Calculated properties

r²SCAN run on CaNiPb3 (Pm-3m) finished: net magnetic moment = 0.00 μB/atom
r²SCAN run on LiSrYH4F2 (I4mm) finished: net magnetic moment = 0.00 μB/atom
r²SCAN run on SrCo2Al9 (I41/amd) finished: net magnetic moment = 0.00 μB/atom
r²SCAN run on Hf2TiWAl3 (P6mm) finished: net magnetic moment = 0.00 μB/atom
r²SCAN run on ScSbO4 (I41md) finished: net magnetic moment = 0.00 μB/atom
r²SCAN run on AlB2-type DyGa2 (remark: 4f moments left out) finished: net magnetic moment = 0.00 μB/atom
r²SCAN+rVV10 run on Ba4Pt2Si (I-42d) finished: net magnetic moment = 0.00 μB/atom
r²SCAN run on BaNbO2N (Pmc21) finished: net magnetic moment = 0.00 μB/atom